Formula, Space group, Functional, Calculated E_g [eV]
Ra2CaRuO6, Fm-3m, HSE06, 1.06